First-principles data

At the one-shot HSE06 on r²SCAN+rVV10 orbitals and geometries level, a free-standing (110) film of 2 cation layers cut from tetragonal (P42/nmc) Hf0.5Zr0.5O2 (indexed on a 3.6 × 3.6 × 5.2 Å cell, Hf and Zr in alternate planes, with 2 H2O taken up on each face per 26 Å² cell) (remark: not checked against measurements; sensitive to the arrangement of H; the k-mesh can miss a band edge) shows an average ionization potential of the two surfaces of 6.41 eV, an electron affinity referenced to the mean vacuum level of the two surfaces of 0.56 eV and a calculated Eg (counting any surface states) of 5.85 eV.
According to one-shot HSE06 on r²SCAN+rVV10 orbitals and geometries, a freestanding (111)-oriented HfO₂ thin film 5 cation layers thick, cut from the ferroelectric orthorhombic Pca2_1 phase (polar axis [001], F-substituted surfaces, 2 O per 45 Å² on each face exchanged for 2 F apiece) (remark: not checked against measurements; it may have no barrier to the lower form; only metastable; the k-mesh can miss a band edge) has an IP of the P+ surface of 8.32 eV, an ionisation energy at the polarisation's negative face of 9.97 eV, an electron affinity (EA) on the face with positive polarisation charge of 3.30 eV, an E_vac − E_CBM at the negative polar face of 4.95 eV and a calculated Eg (counting any surface states) of 5.02 eV.
At the r²SCAN+rVV10 level, a freestanding (110)-oriented monoclinic ZrO₂ (P21/c) thin film with a thickness of 3 cation layers (clean surface) (remark: not checked against measurements; the k-mesh can miss a band edge) shows an ionization potential (IP) at the face with the higher vacuum level of 5.52 eV, an E_vac − E_VBM at the surface with the lower E_vac of 5.41 eV, an electron affinity χ on the side with the higher vacuum level of 1.95 eV, a lower-vacuum-level-side electron affinity of 1.84 eV and a calculated Eg (counting any surface states) of 3.57 eV.